PdIrTe3 (space group Cmc2_1)
functional: BEEF-vdW
N(E) within ~0.2 eV of E_F: 0.596 states/eV per atom

NbGa (space group I41/amd), (101) surface, 10.7 Å film
functional: SOGGA
N(E) within ~0.2 eV of E_F: 0.574 states/eV per atom

Fe2Pd7 (space group Fmmm)
functional: HSE06
N(E) within ~0.2 eV of E_F: 0.318 states/eV per atom
spin polarisation near the Fermi level: -37.34 %
largest single-site spin moment (m_max): 3.810 Bohr magnetons

VSn2 (1 0 1) (space group I4/mcm), d_slab = 6.2 Å
functional: PBEsol
N(E) within ~0.2 eV of E_F: 0.593 states/eV per atom
spin polarisation near the Fermi level: -15.01 %
largest single-site spin moment (m_max): 0.704 Bohr magnetons

Ag4Al (1 1 0) (space group I4/m), d_slab = 13.5 Å
functional: HSE06
N(E) within ~0.2 eV of E_F: 0.264 states/eV per atom

Ag3InGa3 (0001) (space group P6_3/mmc), d_slab = 11.9 Å
functional: r2SCAN
remark: doubtful
N(E) within ~0.2 eV of E_F: 0.436 states/eV per atom

Ni3Ti-type ZrPt3 (0001), d_slab = 16.2 Å
functional: HSE06
N(E) within ~0.2 eV of E_F: 0.207 states/eV per atom

Y5PtS4 (1 0 0) (space group I4/mmm), d_slab = 3.9 Å
functional: HSE06
N(E) within ~0.2 eV of E_F: 0.989 states/eV per atom